Simulation summary

AgTlCsBr6 [C2] by r2SCAN+rVV10 shifted to the HSE06 gap => static refractive index n(0) 2.06, electronic part of the relative permittivity (ε_el) 4.24, real part of the complex refractive index at 589 nm 2.31, long-wavelength Δn 0.352, optical birefringence at 589 nm 0.684, absorption threshold for vertical transitions at α = 1 μm⁻¹ 1.31 eV
Pd8InAl2 [C2/m] by r2SCAN => unscreened Drude plasma energy 5.46 eV, minimum unscreened plasma energy over polarizations 5.11 eV, localised surface plasmon Q factor (−ε_1/ε_2) for 633 nm light 0.48, absorptance averaged over the solar spectrum in the opaque limit 34 %, daylight transmittance of a 10 nm film 29 %, width of the hyperbolic frequency range 0.00 eV
Na3Y3PtO8 [R-3m] by HSE06 => calculated E_gap 3.56 eV
InHg2CsCl4 [P1] by r2SCAN + SOC => valence-band spin splitting 0.00 meV, magnitude of the conduction-band spin splitting 14 meV
BaCaAu2As2 [P-3m1] by r2SCAN (remark: metallic, and in good metals electrons carry most of the heat) => Pugh ratio (K/G) 1.83, speed of sound (longitudinal) 3.69 km/s, shear-wave speed c_s 2.07 km/s, Debye sound velocity v_D 2.31 km/s, Debye temperature (Θ_D) 236 K, κ_ph,min 0.51 W/(m K)
UPrRb2S4 [P2/m] by r2SCAN+rVV10 => site-projected moment m(Pr), neglecting 4f moments 0.03 μ_B, site-projected moment m(U), neglecting 4f moments 2.57 μ_B
C28H28N2Ni2O14 [P-1] by r2SCAN+rVV10 => heat of formation -0.44 eV/atom
CoPO3F·3H2O [P-1] by r2SCAN+U+rVV10 => m_h* (DOS) 5.3 m_e, effective density of states in the valence band at 300 K 3e+20 cm^-3, valence-band separation E_v1 − E_v2 within the VBM spin channel 0.09 eV, energy offset to the valence-band maximum of the other spin channel 0.24 eV
AuY6Br10 [P-1] by r2SCAN+rVV10 => 4d orbital population per Y atom (occupied states) 1.9, yttrium 4d band centre (filled states only, Fermi level at zero) -3.72 eV, 5d orbital population per Au atom (occupied states) 9.3, gold 5d band centre (filled states only, Fermi level at zero) -6.05 eV, 4p orbital population per Br atom (occupied states) 5.4, bromine 4p band centre (filled states only, Fermi level at zero) -5.89 eV
PtPdHf [I4mm] by r2SCAN => Pd quadrupolar coupling magnitude 147 MHz, highest NQR transition frequency for Pd 44.2 MHz
TlNaCl2 [R-3m] by r2SCAN+rVV10 => effective mass of electrons in the (001) plane 0.58 m_e, electron m* (∥ c) 0.67 m_e
AlNi3La2Si4 [P-4m2] by r2SCAN => second-order elastic constant C11 218 GPa, second-order elastic constant C12 59.1 GPa, second-order elastic constant C13 91.6 GPa, second-order elastic constant C33 188 GPa, second-order elastic constant C44 93.1 GPa, second-order elastic constant C66 58.5 GPa
ScMnRuSi2 [I-4m2] by HSE06 => calculated E_gap 0.00 eV
BiYO3 [C2/m] by r2SCAN => mean atoms-in-molecules (AIM) charge on Y 2.21 e, mean atoms-in-molecules (AIM) charge on Bi 1.87 e, mean atoms-in-molecules (AIM) charge on O -1.36 e
Rh3CoSc4 [Pmmm] by r2SCAN => 3d orbital population per Sc atom (occupied states) 1.8, scandium 3d band centre (filled states only, Fermi level at zero) -2.38 eV, 3d orbital population per Co atom (occupied states) 7.9, cobalt 3d band centre (filled states only, Fermi level at zero) -1.91 eV, 4d orbital population per Rh atom (occupied states) 8.4, rhodium 4d band centre (filled states only, Fermi level at zero) -2.83 eV
CdTiTeO6 [P-31c] by r2SCAN => Te–O nearest-neighbor distance 1.93 Å, Ti–O nearest-neighbor distance 1.97 Å, Cd–O nearest-neighbor distance 2.34 Å
RhCaSi2 [Cmcm] by r2SCAN (remark: elastically unstable) => theoretical density 4.55 g/cm3
CrInSe2 [R3m] by r2SCAN => N_5s(E_F) of In in states/(eV·In atom) 0.040, N_5p(E_F) of In in states/(eV·In atom) 0.18, N_3d(E_F) of Cr in states/(eV·Cr atom) 0.15, N_4p(E_F) of Se in states/(eV·Se atom) 0.090
Al4GaCu3Ca2 [P-4m2] by r2SCAN => unscreened Drude plasma energy 5.75 eV, minimum unscreened plasma energy over polarizations 4.75 eV, lowest plasmon energy 13.25 eV, localised surface plasmon Q factor (−ε_1/ε_2) for 633 nm light 0.52, absorptance averaged over the solar spectrum in the opaque limit 32 %, daylight transmittance of a 10 nm film 30 %
Ir2NbMg [P4/mmm] by r2SCAN => imaginary dielectric function ε_2 (interband only) at 0.5 eV 26, imaginary dielectric function ε_2 (interband only) at 0.75 eV 15, imaginary dielectric function ε_2 (interband only) at 1 eV 14, imaginary dielectric function ε_2 (interband only) at 1.25 eV 17, imaginary dielectric function ε_2 (interband only) at 1.5 eV 24, imaginary dielectric function ε_2 (interband only) at 2 eV 21
PtRuY2 [P4/mmm] by r2SCAN => ω_p 4.83 eV, root-mean-square Fermi velocity 7.22 ×10⁵ m/s, ρλ 15.8 ×10⁻¹⁶ Ω m², ħω_p,min 4.55 eV, ω_p,max 5.36 eV, ρ × λ (best axis) 14.2 ×10⁻¹⁶ Ω m²
V4O3F5 [Cm] by r2SCAN+U => 3d orbital population per V atom (occupied states) 3.2, occupied V 3d band center relative to the valence band maximum -2.48 eV, 2p orbital population per O atom (occupied states) 5.0, occupied O 2p band center relative to the valence band maximum -4.61 eV, 2p orbital population per F atom (occupied states) 5.6, occupied F 2p band center relative to the valence band maximum -7.21 eV
Nb4Ge2C [Pbam] by r2SCAN => ε_1 at 633 nm 7.9, imaginary part of the relative permittivity at 633 nm 22
MnAmSbO6 [P-31c] by r2SCAN+U shifted to the HSE06 gap => calculated absorption threshold measured from the band-gap energy 0.11 eV, absorption threshold for vertical transitions at α = 10 μm⁻¹ 2.49 eV, optical absorption coefficient for vertical transitions at a wavelength of 589 nm 0.00 per μm, η_max of an ideal 0.5 μm thick solar cell (direct transitions only) 13.5 %